When monoclinic Rb2CdP2O7 (space group P2_1/c) is calculated with DFT-r2SCAN, the electronic contribution to the dielectric constant is 2.38, the phonon contribution to the static permittivity is 3.48, the refraction index is 1.54, the birefringence magnitude is 0.031, the reflectivity below the band gap is 0.046 and the electronic polarisability is 15.7 Å³ per formula unit.